First-principles data

In₃P₂As(101̄0) surface (space group P6₃mc), 10.9 Å film | DFT (r2SCAN) | mean nearest-neighbour distance 2.541 Å | vertical distance between the film's topmost and bottommost nuclei 9.309 Å | shortest interatomic distance 2.448 Å
Pd₂Au₈Ag(1 1 0) surface (space group C2/m), 7.8 Å film | DFT (r2SCAN) | mean nearest-neighbour distance 2.787 Å | vertical distance between the film's topmost and bottommost nuclei 7.155 Å | shortest interatomic distance 2.759 Å
CoNi(112̄0) surface (space group P6̄m2), 6.1 Å film | DFT-PBEsol | mean nearest-neighbour distance 2.367 Å | vertical distance between the film's topmost and bottommost nuclei 4.742 Å | shortest interatomic distance 2.340 Å
ZrNb₂C₂(1 0 0) surface (space group Immm), 8.1 Å film | DFT (r2SCAN) | mean nearest-neighbour distance 2.140 Å | vertical distance between the film's topmost and bottommost nuclei 6.328 Å | shortest interatomic distance 2.084 Å